Task: estimate the PBEsol result for BaSrZr$_{2}$O$_{6}$ (barium strontium zirconium oxide) [Fm$\bar{3}$m].
Answer: energy relative to the Amm2 order 3.164 meV/atom

Task: estimate the PBEsol result for HfZr3O8 [C2/c] (remark: doubtful: it includes the strain energy of another functional's geometry).
Answer: energy relative to the Amm2 order 0.043 meV/atom

Task: estimate the PBE0 result for ZrWO$_{5}$ (zirconium tungsten oxide) [C2] (C2 configuration) (remark: doubtful: it includes the strain energy of another functional's geometry).
Answer: energy relative to the Amm2 order -74.90 meV/atom

Q: What does PBEsol give for PbSi$_{3}$C$_{4}$ [Amm2] (Pm configuration)?
A: The energy relative to the Amm2 order is 0.000 meV/atom.

Task: estimate the PBEsol0 result for Sr2ScNbO6 [I4/mmm] (remark: doubtful: it includes the strain energy of another functional's geometry).
Answer: energy relative to the Amm2 order -40.73 meV/atom

Task: estimate the HSE06 result for ScInN$_{2}$ (scandium indium nitride) [Cmmm] (remark: doubtful: it includes the strain energy of another functional's geometry).
Answer: energy relative to the Amm2 order 4.308 meV/atom

Task: estimate the SCAN result for In4Al2B2Sb3As5 [P1] (remark: doubtful: it includes the strain energy of another functional's geometry).
Answer: energy relative to the Amm2 order 22.70 meV/atom

Q: What does PBE give for KLaTi$_{2}$O$_{6}$ (potassium lanthanum titanium oxide) [P4/mmm]?
A: The energy relative to the Amm2 order is 20.68 meV/atom.